When Cd5PbS3Se3 in No. 156 is calculated with GGA-PBEsol, the m_e* is 0.20 m_0. We ran PET-OMat-S (machine-learned potential) on Ca2GeSb2 in Cmc21 and found that its heat of formation is -0.6 eV atom⁻¹. We ran HSE on Al2AsB3P4 in No. 160 (biaxial ε_∥ = -3%, (0001) plane) and found that its calculated band gap E_g is 0.4 eV. When CuLi5O2Te in No. 123 is calculated with HSE, the calculated band gap E_g is 2.2 eV. When the calcium lanthanum ruthenium oxide Ca2LaRuO6 in No. 2 is calculated with HLE17, the max. atomic spin moment m_s is 2.150 μ_B. When Na2O6SeZr in No. 148 (biaxial ε_∥ = -2%, (0001) plane) is calculated with HSE, the calculated band gap E_g is 4.0 eV. When CdPb5SeTe5 in No. 156 is calculated with PET-OMAD-S (machine-learned potential), the volume is 31 Å³/atom. We ran GGA-PBEsol on Cd3S2Sn2Te3 in No. 160 and found that its volume is 25 Å³/atom. When C10H12N2O8S2 in No. 2 (pressurized to 1.5 GPa) is calculated with r²SCAN+D3(BJ) (remark: without LO-TO splitting), the highest Γ-point phonon frequency is 3293 cm-1. We ran GGA-PBEsol on the tantalum tungsten boride Ta3WB3 in No. 160 (lattice parameters set to Ta3WC3 values) and found that its DOS near E_F (about ±0.2 eV) is 0.408 states/eV per atom. When Co2PdSiO4 in Fmm2 is calculated with HSE, the max. atomic spin moment m_s is 2.631 μ_B. When AlNaO4Si in No. 82 (lattice parameters set to AgAlSiO4 values) is calculated with HSE, the calculated direct band gap is 6.627 eV. When Al5MoRh4 intermetallic in No. 123 is calculated with GGA-PBEsol, the DOS near E_F (about ±0.2 eV) is 0.460 states/eV per atom, the spin polarization near the Fermi level is 12.68 %, the modulus of rigidity (Hill average) is 91.65 GPa, the Young's modulus (Voigt–Reuss–Hill average) is 239.2 GPa, the C11 is 291.0 GPa and the C12 is 178.6 GPa. We ran GGA-PBEsol on Br2Cl4K2Mn in No. 139 (uniaxial [001] strain of +1.2%) (remark: doubtful) and found that its hole effective mass m_h* harmonically averaged over directions is 1.197 m_0. When AlGaSnBi2 intermetallic in No. 131 is calculated with PET-OMat-S (machine-learned potential), the heat of formation is 0.2 eV atom⁻¹. We ran SevenNet-l3i5 (machine-learned potential) on C2GeSiSn4 in No. 6 and found that its volume is 24 Å³/atom.